{"compound": "monoclinic ordered Hf₀.₅Ti₀.₅Nb₂", "space_group": "C2/m", "system": "2 + 2 superlattice", "method": "DFT-PBEsol", "enthalpy of formation [eV per atom]": 0.05}
{"compound": "CrB-type YGe", "method": "r²SCAN+D3(BJ)", "remark": "doubtful: it includes the strain energy of another functional's geometry", "enthalpy of formation [eV per atom]": -1.03}
{"compound": "NiAs-type SnIr", "method": "WC", "enthalpy of formation [eV per atom]": -0.24}
{"compound": "cubic AgTi₃", "space_group": "Pm3̄n", "method": "PET-OMAD-S (machine-learned potential)", "enthalpy of formation [eV per atom]": 0.00}